Computed values

hydroxylated monoclinic HfO2(-111), with 2.3 terminal OH and 2.3 bridging OH per nm², reaction Ru(dmbd)(CO)3 → RuC9H10O3* (in which the surface's O-H bond parts; Ru(dmbd)(CO)3 = tricarbonyl(2,3-dimethylbutadiene)ruthenium), 1.31 nm² cell, gas at 10 Pa | transition-state theory on HSE06-D3(BJ)//r2SCAN+rVV10 (remark: r2SCAN+rVV10 missed its lab check on sticking probabilities) | Arrhenius activation energy at 250 °C, relative to the adsorbed state: 0.84 eV | lg(k/s⁻¹) for the reaction starting from the adsorbed state, 250 °C: 3.7 | common logarithm of the rate coefficient for the reverse process (per second) at 250 °C: 5.9 | log10 of the one-way (forward) rate per site in s⁻¹ at 250 °C, with no reverse reaction: -1.3
Cu(100) (clean surface), reaction Ru(tmm)(CO)3 → Ru(tmm)(CO)2* + CO* (Ru(tmm)(CO)3 = tricarbonyl(trimethylenemethane)ruthenium) at a full inhibitor layer of (dimethylamino)trimethylsilane (bound by SiMe3(NMe2) → SiC5H14N* + ½ H2; 2.0 per nm²), less one molecule per cell,, 10 Pa gas pressure, 1.01 nm² cell | transition-state theory on rev-vdW-DF2//r2SCAN+rVV10 (remark: not checked against measurements; with estimated vibrations) | Arrhenius activation energy at 250 °C, relative to the adsorbed state: 0.31 eV | lg(k/s⁻¹) for the reaction starting from the adsorbed state, 250 °C: 10.1 | common logarithm of the rate coefficient for the reverse process (per second) at 250 °C: 5.2 | log10 of the one-way (forward) rate per site in s⁻¹ at 250 °C, with no reverse reaction: 4.0
amorphous Al2O3 with 7.2 OH/nm², reaction O-[C8H11O2Si]* + MoCl5 → O-MoCl4* + [C8H11O2Si]Cl at a full inhibitor layer of trimethoxy(phenyl)silane (bound by SiPh(OMe)3 + H* → SiC8H11O2* + CH4O; 1.8 per nm²), 10 Pa gas pressure, 1.11 nm² cell | transition-state theory on r2SCAN+rVV10 (remark: not checked against measurements; an unconfirmed saddle; one patch of a glass that a learned potential made; the slab has a lower form; with estimated vibrations) | Arrhenius activation energy at 400 °C, relative to the adsorbed state: 1.09 eV | log10 of the prefactor of the reaction from the adsorbed state in s⁻¹ at 400 °C: 13.5 | lg(k/s⁻¹) for the reaction starting from the adsorbed state, 400 °C: 5.3 | log10 of the reactive sticking coefficient at 400 °C: -5.3
Cl-terminated α-cristobalite SiO2(101) (4.9 Cl/nm²), reaction Cl* + HfCp(NMe2)3 → NMe2* + Hf(C5H5)Cl(NMe2)2 (HfCp(NMe2)3 = (cyclopentadienyl)tris(dimethylamido)hafnium), 10 Pa gas pressure, 1.63 nm² cell | transition-state theory on ωB97M-V//r2SCAN+rVV10 (remark: r2SCAN+rVV10 missed its lab check on sticking probabilities; a lower path may exist) | Arrhenius activation energy at 250 °C, relative to the adsorbed state: 0.83 eV | lg(k/s⁻¹) for the reaction starting from the adsorbed state, 250 °C: 2.5 | common logarithm of the rate coefficient for the reverse process (per second) at 250 °C: -5.5 | log10 of the reactive sticking coefficient at 250 °C: -9.9
bare c-TaN(100) (distorted), reaction HfCp2Cl2 → Hf(C5H5)2Cl* + Cl* (HfCp2Cl2 = dichlorobis(cyclopentadienyl)hafnium), 10 Pa gas pressure, 1.54 nm² cell | transition-state theory on r2SCAN+rVV10 (remark: this method missed its lab check on sticking probabilities; a structure isn't fully relaxed; its electronic state is in doubt; the ideal slab's distortion is peculiar to this cell) | Arrhenius activation energy at 250 °C, relative to the adsorbed state: 0.32 eV | log10 of the prefactor of the reaction from the adsorbed state in s⁻¹ at 250 °C: 12.6 | lg(k/s⁻¹) for the reaction starting from the adsorbed state, 250 °C: 9.5 | log10 of the one-way (forward) rate per site in s⁻¹ at 250 °C, with no reverse reaction: 4.1
Si(100)-(2×1), with one H on each dimer atom, carrying the product of Si-H* + Ru(EtCp)(dmpd) → Si-Ru(EtCp)* + Hdmpd, reaction Ru(EtCp)* + H2 → RuH* + EtCpH, 10 Pa gas pressure, 1.18 nm² cell | transition-state theory on rev-vdW-DF2//r2SCAN+rVV10 (remark: not checked against measurements; the reference surface relaxed to a lower form; the saddle may be that of another motion) | Arrhenius activation energy at 250 °C, relative to the adsorbed state: 0.44 eV | lg(k/s⁻¹) for the reaction starting from the adsorbed state, 250 °C: 6.8 | log10 of the one-way (forward) rate per site in s⁻¹ at 250 °C, with no reverse reaction: 2.0
bare Ru(0001), reaction Hf(NMe2)4 → Hf(NMe2)3* + NMe2* (Hf(NMe2)4 = tetrakis(dimethylamido)hafnium) at a full inhibitor layer of octylphosphonic acid (bound by OctPO3H2 → PC8H18O3* + ½ H2; 5.7 per nm²), 1.57 nm² cell, gas at 10 Pa | transition-state theory on r2SCAN+rVV10 (remark: not checked against measurements; a structure isn't fully relaxed; a surface atom is drawn up, over an unknown barrier; from a constrained structure, not a true saddle; with estimated vibrations) | Arrhenius activation energy at 250 °C, relative to the adsorbed state: 7.20 eV | log10 of the prefactor of the reaction from the adsorbed state in s⁻¹ at 250 °C: 8.6 | lg(k/s⁻¹) for the reaction starting from the adsorbed state, 250 °C: -60.8 | log10 of the reactive sticking coefficient at 250 °C: -75.5
clean germanium (100) surface with p(2×2) ordering of buckled dimers, reaction Ge2H6 → GeH2(GeH3)* + H*, 10 Pa gas pressure, 1.28 nm² cell | transition-state theory on optB88-vdW//r2SCAN+rVV10 (remark: r2SCAN+rVV10 missed its lab check on sticking probabilities; a lower path may exist) | Arrhenius activation energy at 250 °C, relative to the adsorbed state: 0.46 eV | lg(k/s⁻¹) for the reaction starting from the adsorbed state, 250 °C: 7.3 | common logarithm of the rate coefficient for the reverse process (per second) at 250 °C: 0.0 | log10 of the one-way (forward) rate per site in s⁻¹ at 250 °C, with no reverse reaction: 0.6